Computed values

Crystal; Symmetry; System; Method; Remark; Result
ZrSiO4; I41/amd; vacancy of O, charge -1, spin 1/2, about Cs symmetry, nucleus: O with 1 Si at 1.61 Å and 2 Zr at 2.20 to 2.21 Å, 2.21 Å from the atom with the most spin, mean of 2 alike; r2SCAN on HSE06 geometries; the sign means little, as η is near 1; ¹⁷O quadrupolar coupling constant CQ -2.62 MHz
amorphous SiO2 with 4.1 OH per nm²; -; "HfI4 adsorbed on a full inhibitor layer of acetic acid (bound by AcOH + OH* → C2H3O2* + H2O; 3.4 per nm²), less one molecule per cell,, 1.45 nm² cell, gas at 10 Pa"; transition-state theory on r2SCAN+rVV10; "not checked against measurements; one patch of a glass that a learned potential made; the slab has a lower form; with estimated vibrations"; base-10 logarithm of the equilibrium fractional coverage of the intact adsorbate at 250 °C, without reactions -0.6
gaseous CF3SO3H⁺; -; doublet, cation of: trifluoromethanesulfonic acid; ωB97X-D3(BJ); -; ZPE 1.052 eV
ordered Hf0.5Zr0.5O2; Pc, #7; aluminum–vacancy defect pair (AlHf–VO), polar orthorhombic phase, Hf and Zr in alternate (001) planes, charge -1, on the O site with 2 Hf at 2.13 to 2.25 Å and 2 Zr at 2.13 to 2.26 Å, atom: Hf with 6 O at 2.05 to 2.23 Å, 2.1 Å from the defect; PBEsol ΔSCF on r2SCAN geometries; "such values missed their lab check, which had only other elements; the frozen core may make Hf's shifts 10 to 20% too large"; Hf 4f core-level shift relative to the perfect crystal -0.99 eV
bare Co(0001); -; "band of the antisymmetric C-H stretch of CH2 bonded to C and S (mixed with the antisymmetric C-H stretch of CH3 bonded to C; one mode per cell) at the reacting site after the step EtSH → SEt* + H* (EtSH dissociates at a bond to H), 0.8 nm² cell"; r2SCAN+rVV10; "not checked against measurements; the product may have lower forms"; absolute IR intensity A per cell (E-field perpendicular to the surface) 1.1 km/mol
W2NiB2; Immm, #71; structure optimized with r2SCAN, axes chosen so that c > b > a; DFT-r2SCAN; -; specific Sharvin conductance, (111) plane 0.432 ×10¹⁵ S/m²
baddeleyite (ZrO2); -; carbon substitutional on oxygen (CO), charge +3, spin 1/2, on the O site with 3 Zr at a mean 2.09 Å, about C1 symmetry, nucleus: Zr with 7 O at 2.09 to 2.23 Å, 2.92 Å from the atom with the most spin; r2SCAN on HSE06 geometries; -; "⁹¹Zr quadrupole coupling constant CQ 26.5 MHz; spin density integrated over the atom's Voronoi cell 0.010 electrons"
interstitial N2 in amorphous InGaZnO_x (In:Ga:Zn = 2:3:1); -; vs. gas-phase N2, Fermi level set to the CB edge, site by a void, relaxed structure for q = 0: N2 molecule, r(N–In) = 2.53 Å at one end, no N–metal bond at the other; DFT-HSE06; "a learned potential made the glass; not checked against measurements; without dispersion; one site in one model"; formation energy of the defect in the 0 charge state 1.63 eV
Nb; Im-3m, #229; Co dissolved; RPBE on r2SCAN geometries; the same calculation in r2SCAN missed its lab check on differences between solutes; Q_vac (equilibrium, from the most stable site) 3.71 eV
gaseous Mo(NtBu)2H⁺; -; singlet, cation of: bis(tert-butylimido)hydridomolybdenum; ωB97X-D3(BJ); -; ZPE 7.172 eV
cubic zinc-blende AlN with 16.7% of the cations substituted by Mg and 16.7% by Si; -; stress-free, Al32Mg8Si8N48 SQS supercell, one configuration; r2SCAN+rVV10; -; "CN_eff(N) 3.7; mean bond length around N 1.873 Å"
gas-phase dissociative electron attachment e⁻ + SiBr(OMe)3 → Si(OMe)3 + Br⁻; -; -; B2GP-PLYP-D3(BJ)//ωB97X-D3(BJ); not checked against measurements; Eth (thermochemical, 0 K) 1.15 eV